| Crystal | Case | Method | Remark | Minimum Zn-Cu distance between adsorbate Zn and surface Cu [Å] | Largest Zn-C bond length change upon adsorption [Å] |
|---|---|---|---|---|---|
| DEZn adsorbed on clean Cu(111) | 0.67 intact molecules per nm² | r2SCAN+rVV10 | at best metastable, as a reacted form is lower in r2SCAN+rVV10 | 2.46 | 0.064 |